* YFClI [R3m, No. 160]: SevenNet-l3i5+D3(BJ) (machine-learned potential) elastic constant C44 4.00 GPa, Poisson's ratio (Hill average) 0.299
* In4NSb3 [Pmm2]: MS1 density of states within about 0.2 eV of the Fermi level 0.119 states/eV per atom